Computed values

We ran DFT (PBEsol) on 4H-germanium (started as P63/mmc) and found that its energy relative to the diamond structure is 11.66 meV/atom. When 2H graphite (carbon) (started as P63/mmc) is calculated with rev-vdW-DF2, the energy relative to the diamond structure is -41.38 meV/atom.